compound	space group	case	theory	remark	result
monoclinic HfO2	P21/c	F on O's site next to Ti on Hf's site, on the O site with 3 Hf neighbours at a mean 2.08 Å, net spin 1 μB at charge 0 and 2 μB at charge -1	r²SCAN	from an extrapolated curve; such values missed their lab check	relaxation energy (charge -1, from the geometry of charge 0) 0.68 eV; Huang Rhys factor (charge -1, from the geometry of charge 0) 13
quartz (silica)	P3$_2$21, trigonal	Al substituting for Si neighboring C substituting for Si (AlSi–CSi), total spin moment of 1 μB in the 0 charge state and 0 μB in the -1 charge state	r²SCAN	from an extrapolated curve; such values missed their lab check	relaxation energy (charge 0, from the geometry of charge -1) 1.03 eV
aluminum nitride	-	Sb substituting for N (SbN), total spin moment of 1 μB in the +1 charge state and 0 μB in the 0 charge state	HSE	such values missed their lab check	relaxation energy (charge +1, from the geometry of charge 0) 0.71 eV; Huang Rhys factor (charge +1, from the geometry of charge 0) 13; effective phonon energy (charge +1, along the +1/0 configuration coordinate) 45 meV; relaxation energy (charge 0, from the geometry of charge +1) 0.77 eV; Huang Rhys factor (charge 0, from the geometry of charge +1) 14; effective phonon energy (charge 0, along the +1/0 configuration coordinate) 46 meV
sapphire (alumina)	-	Pt in an interstitial position ($\mathrm{Pt_{i}}$), total magnetic moment 1 μB for q = -1 and 0 μB for q = -2, metastable configuration at q = -2	r²SCAN	one charge is never the lowest (negative U); such values missed their lab check	relaxation energy (charge -1, from the geometry of charge -2) 1.35 eV; Huang Rhys factor (charge -1, from the geometry of charge -2) 39; effective phonon energy (charge -1, along the -1/-2 configuration coordinate) 27 meV; relaxation energy (charge -2, from the geometry of charge -1) 1.55 eV; Huang Rhys factor (charge -2, from the geometry of charge -1) 30; effective phonon energy (charge -2, along the -1/-2 configuration coordinate) 43 meV
ordered Hf$_{0.5}$Zr$_{0.5}$O$_2$	Pc, monoclinic	C substituting for O (CO), O site, CN = 2 Hf + 2 Zr, ⟨d⟩ = 2.19 Å, M = 0 μB (q = +2) and 1 μB (q = +1), metastable geometry for q = +2	DD-r2SCAN	one charge is never the lowest (negative U); such values missed their lab check	relaxation energy (charge +2, from the geometry of charge +1) 1.39 eV; Huang Rhys factor (charge +2, from the geometry of charge +1) 39; effective phonon energy (charge +2, along the +2/+1 configuration coordinate) 31 meV; relaxation energy (charge +1, from the geometry of charge +2) 1.42 eV; Huang Rhys factor (charge +1, from the geometry of charge +2) 39; effective phonon energy (charge +1, along the +2/+1 configuration coordinate) 32 meV
wurtzite ZnO	P63mc	Pt on Zn's site, net spin 0 μB at charge 0 and 1 μB at charge -1, in a metastable form at charge 0	r²SCAN	one charge would lose its carrier to a band; from an extrapolated curve; such values missed their lab check	relaxation energy (charge -1, from the geometry of charge 0) 0.72 eV; Huang Rhys factor (charge -1, from the geometry of charge 0) 28